{"compound": "Bi4S3Te3", "space_group": "C2/m", "system": "sheet, 1 layer", "method": "PBE+D3(BJ)", "avg. NN distance rNN [Å]": 2.852, "thickness t measured between outermost atomic centres [Å]": 7.854, "a-axis length [Å]": 4.164, "b [Å]": 7.124}
{"compound": "NiAs-type FeTe", "system": "(11-20) surface plane, d_slab = 4.0 Å", "method": "PBEsol", "avg. NN distance rNN [Å]": 2.575, "separation of the film's two opposite outermost atomic planes [Å]": 3.111, "min. internuclear distance [Å]": 2.491}
{"compound": "B19 MoIr", "system": "(100) surface plane, d_slab = 11.1 Å", "method": "PBE", "avg. NN distance rNN [Å]": 2.666, "separation of the film's two opposite outermost atomic planes [Å]": 8.789, "min. internuclear distance [Å]": 2.642}
{"compound": "N1 Zr1", "system": "slab model of the (10-10) surface, around 8 angstroms thick, outermost zirconium swapped out for hafnium", "method": "PBE", "avg. NN distance rNN [Å]": 2.234, "thickness t measured between outermost atomic centres [Å]": 6.862, "nearest-neighbour distance from a substitution site to the rest of the slab [Å]": 2.188}
{"compound": "ZrTiO4", "space_group": "P21", "system": "(001) surface, 15.4 Å film", "method": "PBE", "avg. NN distance rNN [Å]": 1.980, "separation of the film's two opposite outermost atomic planes [Å]": 14.60, "min. internuclear distance [Å]": 1.852}
{"compound": "Ge4 Mo1 V1", "space_group": "P21/m", "system": "(100) surface plane, d_slab = 18.9 Å", "method": "PBEsol", "avg. NN distance rNN [Å]": 2.552, "separation of the film's two opposite outermost atomic planes [Å]": 17.88, "min. internuclear distance [Å]": 2.491}
{"compound": "C2 Cr1 Nb1", "system": "slab model of the (11-20) surface, thickness ≈ 7 Å, indices referred to the ordered cell, Hf substituted for the outermost Cr", "method": "PBE", "remark": "doubtful", "avg. NN distance rNN [Å]": 2.076, "thickness t measured between outermost atomic centres [Å]": 6.135, "nearest-neighbour distance from a substitution site to the rest of the slab [Å]": 2.161}
{"compound": "Sc2Pt3Si2", "system": "(010) film, about 13 Å thick, with La for the outermost Sc", "method": "PBEsol", "avg. NN distance rNN [Å]": 2.529, "thickness t measured between outermost atomic centres [Å]": 12.16, "nearest-neighbour distance from a substitution site to the rest of the slab [Å]": 2.904}
{"compound": "Mg1 Rh1", "system": "slab model of the (110) surface, around 11 angstroms thick, outermost rhodium swapped out for iridium", "method": "PBEsol", "avg. NN distance rNN [Å]": 2.641, "thickness t measured between outermost atomic centres [Å]": 9.123, "nearest-neighbour distance from a substitution site to the rest of the slab [Å]": 2.599}
{"compound": "β-TaNO", "space_group": "P21/c", "system": "(001) surface plane, d_slab = 5.1 Å", "method": "LDA", "avg. NN distance rNN [Å]": 1.932, "separation of the film's two opposite outermost atomic planes [Å]": 4.595, "min. internuclear distance [Å]": 1.902}
{"compound": "Mg1 Te2 Zn1", "space_group": "P3m1", "system": "(11-20) surface plane, d_slab = 8.8 Å", "method": "PBEsol", "avg. NN distance rNN [Å]": 2.635, "separation of the film's two opposite outermost atomic planes [Å]": 7.320, "min. internuclear distance [Å]": 2.565}
{"compound": "Sb4 Se3 Te3", "space_group": "P-1", "system": "free-standing 2D crystal, 2-layer", "method": "PBE+D3(BJ)", "avg. NN distance rNN [Å]": 2.875, "thickness t measured between outermost atomic centres [Å]": 17.54, "average interlayer spacing [Å]": 9.946}
{"compound": "N3 Nb1 Ti2", "space_group": "Immm", "system": "(010) surface plane, d_slab = 4.3 Å", "method": "PBE", "avg. NN distance rNN [Å]": 2.109, "separation of the film's two opposite outermost atomic planes [Å]": 2.313, "min. internuclear distance [Å]": 2.099}
{"compound": "Al1 As1", "system": "slab model of the (110) surface, around 12 angstroms thick, outermost arsenic swapped out for nitrogen", "method": "r2SCAN", "avg. NN distance rNN [Å]": 2.192, "thickness t measured between outermost atomic centres [Å]": 8.620, "nearest-neighbour distance from a substitution site to the rest of the slab [Å]": 1.857}
{"compound": "IrCoSi4", "space_group": "R-3m", "system": "(11-20) surface, 5.8 Å film", "method": "PBE", "avg. NN distance rNN [Å]": 2.311, "separation of the film's two opposite outermost atomic planes [Å]": 3.843, "min. internuclear distance [Å]": 2.253}
{"compound": "P2 Si1 Zn1", "space_group": "P3m1", "system": "(11-20) surface plane, d_slab = 3.8 Å", "method": "PBE", "avg. NN distance rNN [Å]": 2.200, "separation of the film's two opposite outermost atomic planes [Å]": 2.684, "min. internuclear distance [Å]": 2.154}
{"compound": "Ge1 Sb2 Se4", "space_group": "R3m", "system": "free-standing 2D crystal, 1L", "method": "rev-vdW-DF2", "avg. NN distance rNN [Å]": 2.785, "thickness t measured between outermost atomic centres [Å]": 10.52, "a-axis length [Å]": 3.994}
{"compound": "Cu1 Pt1", "space_group": "P4/mmm", "system": "(110) surface plane, d_slab = 3.9 Å", "method": "PBE", "avg. NN distance rNN [Å]": 2.638, "separation of the film's two opposite outermost atomic planes [Å]": 1.997, "min. internuclear distance [Å]": 2.638}
{"compound": "Ca1 Ga2 P2", "space_group": "P63/mmc", "system": "(11-20) surface plane, d_slab = 3.9 Å", "method": "PBE", "avg. NN distance rNN [Å]": 2.405, "separation of the film's two opposite outermost atomic planes [Å]": 2.037, "min. internuclear distance [Å]": 2.311}
{"compound": "C1 Ge6 Si1", "space_group": "P3m1", "system": "(11-20) surface plane, d_slab = 9.5 Å", "method": "PBEsol", "avg. NN distance rNN [Å]": 2.241, "separation of the film's two opposite outermost atomic planes [Å]": 8.805, "min. internuclear distance [Å]": 1.878}
{"compound": "Al1 As2 B1", "space_group": "R3m", "system": "(11-20) surface plane, d_slab = 16.4 Å", "method": "LDA", "avg. NN distance rNN [Å]": 2.142, "separation of the film's two opposite outermost atomic planes [Å]": 15.64, "min. internuclear distance [Å]": 2.033}
{"compound": "GaAl4As5", "space_group": "Cm", "system": "(010) surface, 4.0 Å film", "method": "r2SCAN", "avg. NN distance rNN [Å]": 2.384, "separation of the film's two opposite outermost atomic planes [Å]": 2.470, "min. internuclear distance [Å]": 2.382}
{"compound": "Hg1 Pb1 Se2", "space_group": "R3m", "system": "free-standing 2D crystal, 2-layer", "method": "r2SCAN+D3(BJ)", "avg. NN distance rNN [Å]": 2.704, "thickness t measured between outermost atomic centres [Å]": 13.25, "average interlayer spacing [Å]": 8.119}
{"compound": "Ta2HfSi6", "space_group": "C222", "system": "(001) surface, 13.3 Å film", "method": "PBEsol", "avg. NN distance rNN [Å]": 2.578, "separation of the film's two opposite outermost atomic planes [Å]": 11.21, "min. internuclear distance [Å]": 2.549}